Calculated properties

Formula, System, Functional, Remark, Result
clean Mo(110), "trimethoxy(propyl)silane adsorbed, 1.12 nm² supercell", r²SCAN+rVV10, the adsorbed molecule has a nearly broken bond, "adsorption energy of the intact molecule, negative when bound -2.03 eV"
amorphous SiO2 with 4.1 OH/nm², "bis(ethylbenzene)molybdenum adsorbed on a full inhibitor layer of bis(dimethylamino)dimethylsilane (bound by SiMe2(NMe2)2 + H* → SiC4H12N* + C2H7N; 2.1 per nm²), less one molecule per cell,, 1.45 nm² supercell", transition-state theory on optB88-vdW//r²SCAN+rVV10, not checked against measurements; one patch of a glass that a learned potential made; the reference layer relaxed to a lower form; the slab has a lower form; with estimated vibrations, Arrhenius desorption activation energy of the intact molecule at 250 °C 1.15 eV; common logarithm of k_des in s⁻¹ for the molecularly adsorbed species leaving intact at 150 °C 4.7; common logarithm of k_des in s⁻¹ for the molecularly adsorbed species leaving intact at 250 °C 7.3; common logarithm of k_des in s⁻¹ for the molecularly adsorbed species leaving intact at 350 °C 9.1
"Ru(0001), with a quarter layer of O in hcp hollows (2×2)", "N atom (bonded to 2 N, and to 2 Ru of the surface) of intact adsorbed benzotriazole, coverage 0.99 per nm²", r²SCAN+rVV10, -, minimum bond distance r_min(N–N) 1.35 Å; longest N–N bond 1.37 Å; d_min(N_ads–Ru_surf) 2.18 Å; maximum N–Ru bond distance to the substrate 2.19 Å; z coordinate relative to the highest non-hydrogen atom of the slab without adsorbate 0.6 Å
wurtzite ZnO with Na on 4.17% of the cation sites and Sc on 4.17% of the cation sites, "stress-free, one quasi-random Zn44Na2Sc2O48 cell, uniform polarization reversal through the layered hexagonal structure", DFT-r2SCAN, the same calculation in r2SCAN+rVV10 missed its lab check; real films switch at far lower fields, "Ec,int from the path's maximum slope, forward direction 14.5 MV/cm; Ec,int from the path's maximum slope, backward direction 13.8 MV/cm"
sapphire (aluminum(III) oxide), "Fe_Al, charge +2, spin 3/2, about C3 symmetry, nucleus: Al with 6 O at 1.82 to 2.03 Å, 2.84 Å from the atom with the most spin, mean of 3 alike", DD-PBE0 on HSE06 geometries, the isotropic part lacks core polarization, ²⁷Al isotropic hyperfine coupling constant 3.76 MHz; axial hyperfine coupling constant b of ²⁷Al with A∥ = a + 2b 1.13 MHz
"HfO2(001) (monoclinic, clean surface)", "surface O atom (bonded to 2 Hf, and to Si of the adsorbate; 0.1 Å above the adsorbate-free surface's top heavy atom) beside reacted SiH4 (split into SiH3 (on Hf and O) and H (on Hf)), at a coverage of 0.95/nm²", PBEsol ΔSCF on r²SCAN+rVV10 geometries, "its lab check passed, but had no case like this; the surface is metastable, as it has a lower form; other products may be lower", O 1s core-electron binding energy (CEBE) from the adsorbate-free substrate's vacuum level on a scale anchored to one measured line 537.52 eV; ΔBE(O 1s) vs. the substrate peak 1.33 eV
"Si(110), with one H on each top Si atom, after replacing 4.8 H per nm² by F", "reaction H(surface) + 1/2 F2(g) → F(surface) + 1/2 H2(g), 1.25 nm² cell", RPBE//r²SCAN+rVV10, r2SCAN+rVV10 missed its lab check on metals, mean differential reaction energy over the range from zero to this coverage -3.52 eV
vacant O site in amorphous In2O3, model 2 (180 atoms/cell), DFT-r2SCAN, a learned potential made the glass; not checked against measurements, "mean relative energy of all O-site configurations, each locally relaxed only, vs. the lowest-energy structure found, charge +2 1.21 eV; std. dev. of the energy over all O sites, charge +2, locally relaxed structures 0.60 eV"